Computed values

PBEsol on HSE06 geometries predicts that a P–Mg defect pair (P_N–Mg_Ga) in hexagonal GaN (charge 0, spin 1/2, about C3v symmetry, nucleus: Ga with 3 N at 1.92 to 1.95 Å and 1 P at 2.23 Å, 2.23 Å from the atom with the most spin, mean of 3 alike) (remark: the isotropic part lacks core polarization) has an isotropic ⁶⁹Ga hyperfine coupling a of -28.8 MHz and an axial ⁶⁹Ga hyperfine coupling b (A∥ = a + 2b) of 2.94 MHz.